| Formula | System | Functional | Remark | O–Ga bond length [Å] | Bond length between surface O and adsorbate Zr [Å] |
|---|---|---|---|---|---|
| am-InGaZnO₄ with a surface OH concentration of 6.9 per nm² | surface O atom (bonded to Ga, and to Zr of the adsorbate; 0.6 Å below the adsorbate-free surface's top heavy atom) beside the adsorbed product of the step O-H* + O-Zr(NMe2)3* → (O)2Zr(NMe2)2* + HNMe2 (earlier: Zr(NMe2)4 binds at O-H and loses NMe2 as HNMe2), areal coverage of 0.86 per square nanometer | r²SCAN+rVV10 | one small patch, and a learned potential made the glass; the surface is metastable, as it has a lower form; the product may have lower forms | 1.79 | 1.96 |